Calculated properties

r2SCAN predicts that a Zn atom (bonded to 5 O at 1.96 to 2.50 Å) in underdense amorphous InGaZnO<sub>4</sub> of density 5.53 g/cm³ (defect-free, quenched sample 8) (remark: such values missed their lab check; a learned potential made the glass) has a quadrupole coupling C_Q of ⁶⁷Zn of -14.8 MHz and a field-gradient asymmetry η of 0.66.